Calculated properties

| Formula | Case | Theory | Distance between Ge and Si at the transition state, the shorter of two bonds the reaction forms [angstrom] | TS bond distance Ge-Si, longer of the two bonds formed in the reaction [angstrom] | TS bond length of the Ge–Ge bond that is cleaved [angstrom] | Lower bound on the imaginary frequency of the transition state [1/cm] |
|---|---|---|---|---|---|---|
| otherwise H-covered Si(001)-2×1 with rebonded SB steps | reaction Ge2H6(g) → GeH3* + GeH3* (dissociative adsorption) at two neighbouring rebonded atoms at a step's foot (bare Si and bare Si), 4.73 nm² cell | r2SCAN+rVV10 | 2.74 | 3.09 | 2.53 | 159 |